{"formula": "rhombohedral Pd3Sr2Ge", "sg": "R-3m", "xc": "MACE-MPA-0 (machine-learned potential)", "bulk modulus [GPa]": 70}